Ti₆Re₂Os₃Hg₅ (space group Pmmm)
functional: r2SCAN+rVV10
net spin moment: 0.00 Bohr magnetons per atom

Mo7TcGe8Si8 (space group I4mm)
functional: DFT-r2SCAN
net spin moment: 0.00 Bohr magnetons per atom

Zn₂V₃O₈ (space group R3̄m)
functional: r2SCAN+U
net spin moment: 0.00 Bohr magnetons per atom

CuZnI₃ (space group C222₁)
functional: r2SCAN+rVV10
net spin moment: 0.00 Bohr magnetons per atom

Ta₃Mo₂Sb₂ (space group I4/mmm)
functional: DFT-r2SCAN
net spin moment: 0.00 Bohr magnetons per atom

Sc7O3N4 (space group R3)
functional: DFT-r2SCAN
net spin moment: 0.00 Bohr magnetons per atom

YHf₃N₅ (space group Cmcm)
functional: DFT-HSE06
net spin moment: 0.00 Bohr magnetons per atom

AuAl₇F₂₄ (space group I4/m)
functional: r2SCAN0
net spin moment: 0.00 Bohr magnetons per atom

m-LaNbO₄
functional: DFT-r2SCAN
net spin moment: 0.00 Bohr magnetons per atom

FeCoSi4 (space group P4/mmm)
functional: DFT-r2SCAN
net spin moment: 0.00 Bohr magnetons per atom

HfTaB₂C (space group R3̄m)
functional: DFT-r2SCAN
net spin moment: 0.00 Bohr magnetons per atom

Zr₁₀N₁₂Te₃ (space group P3̄m1)
functional: DFT-r2SCAN
net spin moment: 0.00 Bohr magnetons per atom